Calculated properties

Q: What does HSE06 give for H at the As position (H(As)) in ordered Ga0.875Al0.125As (F-43m) (an ordered alloy, on the 16e site with 4 Ga neighbours at a mean 2.46 Å)?
A: The nearest-neighbour H–Ga distance, charge state +2 is 1.62 Å, the off-center displacement of H (charge state +2) is 0.73 Å, the nearest-neighbour H–Ga distance, charge state 0 is 1.55 Å, the off-center displacement of H (charge state 0) is 0.98 Å, the nearest-neighbour H–Ga distance, charge state -2 is 1.56 Å and the off-center displacement of H (charge state -2) is 1.06 Å.

Q: What does r2SCAN give for H on P's site in Ga3AlP4 (P-43m) (an ordered alloy)?
A: The nearest-neighbour H–Ga distance, charge state -2 is 1.56 Å and the off-center displacement of H (charge state -2) is 1.08 Å.